Task: estimate the hybrid DFT (HSE06) result for hexagonal zinc telluride (ZnTe) (P6₄22, no. 181).
Answer: lattice constant a 4.312 Å, lattice constant c 9.725 Å, theoretical density 6.138 g cm⁻³, average distance from each atom to its closest neighbor 2.697 Å, distance from tellurium to the closest atom in its first coordination shell 2.697 Å and first-shell Te bond distance (max.) 2.697 Å
Experiment gives ZnTe (F-43m) a density of 5.636 g/cm³ (300 K).

Q: What does DFT (r2SCAN) give for tetragonal InPt₉TiHf (I4/mmm, no. 139) (at 4 GPa)?
A: The lattice constant a is 5.603 Å, the lattice constant c is 23.76 Å, the theoretical density is 18.67 g cm⁻³, the average distance from each atom to its closest neighbor is 2.750 Å, the distance from titanium to the closest atom in its first coordination shell is 2.712 Å and the first-shell Ti bond distance (max.) is 2.816 Å.

Q: What does DFT (r2SCAN) give for trigonal Zn₂Au₂LaCd (P-3m1, no. 164) (+2.25% uniaxial strain along [11-20])?
A: The lattice constant a is 4.505 Å, the lattice constant c is 7.018 Å, the theoretical density is 10.30 g cm⁻³, the average distance from each atom to its closest neighbor is 2.759 Å, the distance from lanthanum to the closest atom in its first coordination shell is 3.227 Å and the first-shell La bond distance (max.) is 3.509 Å.

Q: What does DFT (r2SCAN) give for rhombohedral Al₃Ga₄P₂As₅ (R3m, no. 160)?
A: The lattice constant a is 3.969 Å, the lattice constant c is 68.03 Å, the theoretical density is 4.274 g cm⁻³ and the average distance from each atom to its closest neighbor is 2.418 Å.

Q: What does DFT (r2SCAN) give for rhombohedral Al₂Ga₅As₅Sb₂ (R3m, no. 160) (+4.5% uniaxial strain along [0001])?
A: The lattice constant a is 4.080 Å, the lattice constant c is 73.69 Å, the theoretical density is 4.786 g cm⁻³, the average distance from each atom to its closest neighbor is 2.521 Å, the distance from antimony to the closest atom in its first coordination shell is 2.591 Å and the first-shell Sb bond distance (max.) is 2.736 Å.

Q: What does DFT (r2SCAN) give for tetragonal Zn₅NiTi₂ (I4/mmm, no. 139) (-0.5% biaxial strain in the (110) plane)?
A: The lattice constant a is 3.877 Å, the lattice constant c is 14.71 Å, the theoretical density is 7.230 g cm⁻³, the average distance from each atom to its closest neighbor is 2.606 Å, the distance from zinc to the closest atom in its first coordination shell is 2.572 Å and the first-shell Zn bond distance (max.) is 2.848 Å.

Task: estimate the r²SCAN+D3(BJ) result for t-elemental selenium (+3% uniaxial strain along [11-20]) (remark: doubtful).
Answer: lattice constant a 4.305 Å
In experiments on unstrained Se (P3121), a = 4.36, c = 4.95 Å (298 K, crystalline).

Task: estimate the DFT (r2SCAN) result for Zn3Sn3Se5Te (C2/m).
Answer: lattice constant a 12.94 Å, b lattice parameter 5.732 Å, lattice constant c 8.184 Å, theoretical density 6.228 g cm⁻³, average distance from each atom to its closest neighbor 2.784 Å and β angle of the conventional unit cell 109.3 degrees

Q: What does r²SCAN+D3(BJ) give for SiP (R-3m)?
A: The lattice constant a is 3.516 Å, the lattice constant c is 22.62 Å, the theoretical density is 2.430 g cm⁻³ and the average distance from each atom to its closest neighbor is 2.255 Å.
Experiment gives SiP (Cmc21) a density of 2.4 g/cm³ (powder).

Task: estimate the r²SCAN+rVV10 result for Tl2SnF2Cl4 (C2/m) (-2% biaxial strain in the (001) plane).
Answer: lattice constant a 8.833 Å, b lattice parameter 9.653 Å, lattice constant c 6.664 Å, theoretical density 5.502 g cm⁻³, average distance from each atom to its closest neighbor 2.397 Å and distance from thallium to the closest atom in its first coordination shell 2.928 Å

Q: What does DFT (r2SCAN) give for YNi2B2 (Fddd)?
A: The lattice constant a is 5.808 Å, the b lattice parameter is 9.067 Å, the lattice constant c is 9.292 Å, the theoretical density is 6.187 g cm⁻³ and the average distance from each atom to its closest neighbor is 2.109 Å.

Q: What does DFT (PBEsol) give for tetragonal Ni₄Co₃ (I4/mmm, no. 139) (at 2 GPa)?
A: The lattice constant a is 2.431 Å, the lattice constant c is 24.31 Å, the theoretical density is 9.514 g cm⁻³, the average distance from each atom to its closest neighbor is 2.431 Å, the distance from nickel to the closest atom in its first coordination shell is 2.431 Å and the first-shell Ni bond distance (max.) is 2.465 Å.

Q: What does DFT (r2SCAN) give for hexagonal vanadium disilicide (+1% uniaxial strain along [0001])?
A: The lattice constant a is 4.527 Å, the lattice constant c is 6.385 Å, the theoretical density is 4.709 g cm⁻³, the average distance from each atom to its closest neighbor is 2.489 Å, the distance from vanadium to the closest atom in its first coordination shell is 2.506 Å and the first-shell V bond distance (max.) is 2.645 Å.
Experiment gives unstrained VSi2 (CrSi2 type, P6222) a density of 4.71 g/cm³ (X-ray). Experiment gives unstrained VSi2 (hexagonal, P6222) a = 4.562 Å.

Q: What does rev-vdW-DF2 give for hexagonal ordered W₀.₇₅Mo₀.₂₅S₂ (P-6m2, no. 187)?
A: The lattice constant a is 3.169 Å, the lattice constant c is 24.77 Å, the theoretical density is 6.967 g cm⁻³ and the average distance from each atom to its closest neighbor is 2.415 Å.

Task: estimate the DFT (r2SCAN) result for tetragonal scheelite bismuth orthovanadate (I4₁/a, no. 88).
Answer: lattice constant a 5.130 Å, lattice constant c 11.62 Å, theoretical density 7.036 g cm⁻³ and average distance from each atom to its closest neighbor 1.846 Å
When it is measured, a = 5.147, c = 11.722 Å (tetragonal scheelite type). When BiVO4 (pucherite, Pbcn) is measured, the density is 6.63 g/cm³ (calculated from unit cell, X-ray).

Q: What does DFT (r2SCAN) give for As3N5 (C2/c) (at 10 GPa) (remark: doubtful: the cell's symmetry or starting geometry may have kept it from a lower structure)?
A: The lattice constant a is 9.290 Å, the b lattice parameter is 5.333 Å, the lattice constant c is 9.129 Å, the theoretical density is 4.923 g cm⁻³, the average distance from each atom to its closest neighbor is 1.736 Å and the distance from arsenic to the closest atom in its first coordination shell is 1.649 Å.

Task: estimate the r²SCAN+D3(BJ) result for trigonal Nb₂Sn₂PtS₁₀ (P-3m1, no. 164) (at 2 GPa).
Answer: lattice constant a 3.505 Å, lattice constant c 27.85 Å, theoretical density 5.262 g cm⁻³, average distance from each atom to its closest neighbor 2.481 Å, distance from tin to the closest atom in its first coordination shell 2.523 Å and first-shell Sn bond distance (max.) 2.523 Å

Q: What does hybrid DFT (HSE06) give for tetragonal FeRb₂F₅ (P4/mmm, no. 123) (+3% uniaxial strain along [001])?
A: The lattice constant a is 6.253 Å, the lattice constant c is 4.085 Å, the theoretical density is 3.345 g cm⁻³, the average distance from each atom to its closest neighbor is 2.203 Å, the distance from fluorine to the closest atom in its first coordination shell is 1.907 Å and the first-shell F bond distance (max.) is 2.042 Å.

Q: What does DFT (r2SCAN) give for NbPd2Al (P4/mmm)?
A: The lattice constant a is 2.867 Å, the lattice constant c is 7.343 Å, the theoretical density is 9.154 g cm⁻³ and the average distance from each atom to its closest neighbor is 2.656 Å.

Q: What does DFT (r2SCAN) give for tetragonal NiPt₅Fe₄ (P4/mmm, no. 123) (at 3 GPa)?
A: The lattice constant a is 2.715 Å, the lattice constant c is 18.42 Å, the theoretical density is 15.38 g cm⁻³, the average distance from each atom to its closest neighbor is 2.656 Å, the distance from platinum to the closest atom in its first coordination shell is 2.629 Å and the first-shell Pt bond distance (max.) is 2.715 Å.

Task: estimate the PBE+U result for triclinic V₂Ti₂SrO₉ (P1, no. 1).
Answer: lattice constant a 3.749 Å, b lattice parameter 6.351 Å and lattice constant c 14.65 Å

Task: estimate the hybrid DFT (HSE06) result for cubic barium aluminum niobate (Ba₂AlNbO₆) (Fm-3m, no. 225).
Answer: lattice constant a 7.946 Å, theoretical density 6.493 g cm⁻³ and average distance from each atom to its closest neighbor 2.144 Å

Task: estimate the r²SCAN+D3(BJ) result for triclinic SnZr₃Se₆Te₂ (P1, no. 1) (at 1 GPa).
Answer: lattice constant a 6.672 Å, b lattice parameter 7.699 Å, lattice constant c 7.707 Å, theoretical density 5.731 g cm⁻³, average distance from each atom to its closest neighbor 2.692 Å and distance from selenium to the closest atom in its first coordination shell 2.617 Å

Q: What does DFT (PBEsol) give for monoclinic ScInGe₂O₇ (C2/m, no. 12)?
A: The lattice constant a is 10.63 Å, the b lattice parameter is 8.757 Å, the lattice constant c is 6.621 Å, the theoretical density is 4.965 g cm⁻³, the average distance from each atom to its closest neighbor is 1.818 Å and the β angle of the conventional unit cell is 115.1 degrees.